DFT results

Compound; Symmetry; Case; Method; Density of states within about 0.2 eV of the Fermi level [states/eV per atom]
HfZrCoAs; P21/m; (001) surface, 14.0 Å film; HISS; 0.391
Ir3B2 (0 1 0) surface; Fdd2; 9.0 Å slab; BEEF-vdW; 0.651
BaLaAl2Ge2; P-3m1; (11-20) surface, 6.4 Å film; r2SCAN+SOC; 0.572
Ti6MoCo5 (0 1 0) surface; Cmmm; 18.8 Å slab; HISS; 0.438